Formula; Space group; Theory; Result
CaPbF6; Fm-3m; r2SCAN; "principal EFG component Vzz at the Ca site 0.00 ×10²¹ V/m²; principal EFG component Vzz at the Pb site 0.00 ×10²¹ V/m²; principal EFG component Vzz at the F site 14.3 ×10²¹ V/m²; quadrupole asymmetry parameter for fluorine 0.00"
rhombohedral pyrochlore La3Zn2Sb3O14; -; r2SCAN; "principal EFG component Vzz at the La site 7.17 ×10²¹ V/m²; quadrupole asymmetry parameter for lanthanum 0.44; abs(CQ) for La 35.7 MHz; highest-frequency La NQR line 7.50 MHz; principal EFG component Vzz at the Sb site -15.4 ×10²¹ V/m²; quadrupole asymmetry parameter for antimony 0.06"
tetragonal TlGdCu2F8 (thallium gadolinium copper fluoride); I422; r²SCAN+U; "principal EFG component Vzz at the Cu site -16.2 ×10²¹ V/m²; quadrupole asymmetry parameter for copper 0.06; abs(CQ) for Cu 86.4 MHz; highest-frequency Cu NQR line 43.2 MHz; principal EFG component Vzz at the F site 9.21 ×10²¹ V/m²; quadrupole asymmetry parameter for fluorine 0.36"
monoclinic LiIn2NpBr6 (lithium indium neptunium bromide); P21/c; r²SCAN+U; "principal EFG component Vzz at the Li site 0.012 ×10²¹ V/m²; quadrupole asymmetry parameter for lithium 0.93; abs(CQ) for Li 0.012 MHz; highest-frequency Li NQR line 0.007 MHz; principal EFG component Vzz at the In site -1.66 ×10²¹ V/m²; quadrupole asymmetry parameter for indium 0.39"
trigonal La2Au4GeBi; P-3m1; r2SCAN; "principal EFG component Vzz at the La site 1.48 ×10²¹ V/m²; quadrupole asymmetry parameter for lanthanum 0.00; abs(CQ) for La 7.38 MHz; highest-frequency La NQR line 1.58 MHz; principal EFG component Vzz at the Ge site -10.2 ×10²¹ V/m²; quadrupole asymmetry parameter for germanium 0.00"
monoclinic Tl4Zr6CCl18; C2/m; r²SCAN+rVV10; "principal EFG component Vzz at the Tl site -7.02 ×10²¹ V/m²; quadrupole asymmetry parameter for thallium 0.98; principal EFG component Vzz at the C site 0.093 ×10²¹ V/m²; quadrupole asymmetry parameter for carbon 0.02"
tetragonal Sc2ZrSi2 (scandium zirconium silicide); P4/mbm; r2SCAN; "principal EFG component Vzz at the Sc site -0.56 ×10²¹ V/m²; quadrupole asymmetry parameter for scandium 0.39; abs(CQ) for Sc 3.00 MHz; highest-frequency Sc NQR line 0.633 MHz; principal EFG component Vzz at the Zr site 9.12 ×10²¹ V/m²; quadrupole asymmetry parameter for zirconium 0.00"
Zr9Mo4Ni; P63/mmc; r2SCAN; "principal EFG component Vzz at the Ni site 6.51 ×10²¹ V/m²; quadrupole asymmetry parameter for nickel 0.00; abs(CQ) for Ni 25.5 MHz; highest-frequency Ni NQR line 12.8 MHz"
monoclinic C4H4MnN8O2; P21/c; r²SCAN+rVV10; "principal EFG component Vzz at the Mn site -2.30 ×10²¹ V/m²; quadrupole asymmetry parameter for manganese 0.67; abs(CQ) for Mn 18.4 MHz; highest-frequency Mn NQR line 5.13 MHz; principal EFG component Vzz at the O site 25.5 ×10²¹ V/m²; quadrupole asymmetry parameter for oxygen 0.54"
ThNiAl4Si2; P4/mmm; r2SCAN; "principal EFG component Vzz at the Si site 1.95 ×10²¹ V/m²; quadrupole asymmetry parameter for silicon 0.00"
monoclinic Nb-V-Pd compound NbV2Pd6; C2/m; r2SCAN; "principal EFG component Vzz at the Nb site 5.01 ×10²¹ V/m²; quadrupole asymmetry parameter for niobium 0.42; abs(CQ) for Nb 38.8 MHz; highest-frequency Nb NQR line 6.37 MHz; principal EFG component Vzz at the V site 3.28 ×10²¹ V/m²; quadrupole asymmetry parameter for vanadium 0.51"
monoclinic K2RuBr4Cl2; C2/m; r²SCAN+rVV10; "principal EFG component Vzz at the K site -0.47 ×10²¹ V/m²; quadrupole asymmetry parameter for potassium 0.88; abs(CQ) for K 0.683 MHz; highest-frequency K NQR line 0.382 MHz; principal EFG component Vzz at the Ru site 17.1 ×10²¹ V/m²; quadrupole asymmetry parameter for ruthenium 0.02"